Simulation summary

At the rev-vdW-DF2 level, CH4 adsorbed on Rh(111) precovered with 6.0 CH3 per nm² (1.01 nm² cell) (remark: the search may have missed a lower arrangement of the layer) shows a Bader charge on the adsorbate (net) of -0.02 e, a work function change upon adsorption, ΔΦ of 0.01 eV and a highest harmonic vibrational frequency of the adsorbate of 3047 cm⁻¹.